DFT results

Sb on W's site in free-standing monolayer 2H-WSe2
functional: dielectric-dependent range-separated hybrid r²SCAN
remark: such values missed their lab check
(+/0) charge transition level above the VBM: 0.37 eV
donor ionization energy (+/0): 2.20 eV
CTL (+1/0) w.r.t. vacuum: -5.39 eV
acceptor ionization energy (0/-): 1.31 eV
(0/-) charge transition level below the CBM: 1.27 eV
CTL (0/-1) w.r.t. vacuum: -4.46 eV

argutite (germanium(IV) oxide), Ce substituting for Ge
functional: DD-RSH-CAM
remark: less sure for a partly filled d or f shell; the host's gap may be too wide; not checked against measurements
(+/0) charge transition level above the VBM: 1.00 eV
donor ionization energy (+/0): 4.23 eV

t-ZrO2, N_O defect
functional: HSE
remark: the host's gap may be too narrow; not checked against measurements
(2+/+) charge transition level above the VBM: 2.30 eV
(2+/+) charge transition level below the CBM: 3.44 eV
(+/-) charge transition level above the VBM: 2.47 eV
(+/-) charge transition level below the CBM: 3.27 eV

interstitial Mo in amorphous SiO2, energetically preferred site of each cell, arithmetic mean over cells
functional: DD-PBE0 on r²SCAN geometries
remark: not checked against measurements; a learned potential made the glass; this method may prefer other sites
(2+/+) charge transition level above the VBM: 5.33 eV
(+/0) charge transition level above the VBM: 6.39 eV